Simulation summary

DFT-r2SCAN run on orthorhombic Cd₂ZnSe₂S (Imm2), temperature: 300 finished: lattice contribution to the c-axis thermal conductivity at 300 K from Boltzmann transport theory at the r2SCAN level = 6.65 W m⁻¹ K⁻¹